r²SCAN+rVV10 gives Ti-doped t-Hf0.5Zr0.5O2 (P42/nmc, 18.8% Ti on cation sites) (zero stress, one Hf13Zr13Ti6O64 special quasirandom structure (SQS)) (remark: the tetragonal cell is distorted, and is tetragonal only on average; the cell is held, and may deform if free) an effective polar phonon frequency of 214 cm-1.
r²SCAN+rVV10 predicts that tetragonal (P42/nmc) HfO2 with In on 3.12% of the cation sites and Ta on 3.12% of the cation sites (stress-free, one quasi-random Hf30InTaO64 cell) (remark: the cell is held, and may deform if free) has an effective polar phonon frequency of 119 cm-1.
r²SCAN+rVV10 gives tetragonal (P42/nmc) HfO2 with Y on 12.5% of the cation sites and compensating vacancies on 3.12% of the O sites, with the dopants clustered on neighbouring sites (stress-free, Hf28Y4O62 cell) (remark: the cell is held, and may deform if free) an effective polar phonon frequency of 183 cm-1.
r²SCAN+rVV10 predicts that lutetium and niobium co-doped tetragonal-phase HfO2 (P42/nmc), at 6.25% and 6.25% of cation sites, respectively (zero stress, one Hf28Lu2Nb2O64 special quasirandom structure (SQS)) (remark: the tetragonal cell is distorted, and is tetragonal only on average; the cell is held, and may deform if free) has an effective polar phonon frequency of 187 cm-1.
r²SCAN+rVV10 gives Hf0.5Zr0.5O2 in the tetragonal P42/nmc structure with Sb replacing 18.8% of the cations, charge-balanced by vacancies on 4.69% of the O sites (zero stress, one Hf13Zr13Sb6O61 special quasirandom structure (SQS)) (remark: the tetragonal cell is distorted, and is tetragonal only on average; the cell is held, and may deform if free) an effective polar phonon frequency of 216 cm-1.
r²SCAN+rVV10 predicts that Hf0.5Zr0.5O2 in the tetragonal P42/nmc structure with Nd replacing 18.8% of the cations, charge-balanced by vacancies on 4.69% of the O sites (zero stress, one Hf13Zr13Nd6O61 special quasirandom structure (SQS)) (remark: the tetragonal cell is distorted, and is tetragonal only on average; the cell is held, and may deform if free; nearer to cubic than to tetragonal) has an effective polar phonon frequency of 237 cm-1.